compound, space group, functional, magnetic moment per atom [μB/atom]
LaZn2, P6/mmm, r2SCAN, 0.14
Ca2CrVO6, P21/c, r2SCAN+U, 0.00
Al6Co5Cr, Cmmm, r2SCAN, 0.34
CuPbF5, P-1, r2SCAN+U, 0.00
L21 MnNi2Si, -, r2SCAN, 1.07
Sn2Sc6As, P-62m, r2SCAN, 0.49
AgEuSb, P63/mmc, r2SCAN+rVV10, 2.33
Ni2CaAsN, Cmcm, r2SCAN, 0.00
Pt2Ni, P-3m1, r2SCAN, 0.00
Ir2CoMo, Ama2, r2SCAN, 0.00
VKCs2F6, R-3m, r2SCAN+U, 0.20
Pu2Ba3NaO9, P1, r2SCAN+U, 0.00
PaSc3Li4S8, R-3m, r2SCAN, 0.00
NpTl2GeS4, P2/m, r2SCAN+rVV10, 0.00
Ni3ZrSi2, P6/mmm, r2SCAN, 0.28
BiNi8Sc3, P3m1, r2SCAN, 0.00